Calculated properties

r2SCAN run on Cl at the Σ13 symmetric tilt grain boundary of hcp Ru with boundary plane (31-40) and tilt axis [0001], solute coverage of one atom per 0.83 nm² (remark: this method missed its lab check) finished: segregation energy at the most stable site, relative to a substitutional site in bulk Ru (negative = favorable segregation) = -2.02 eV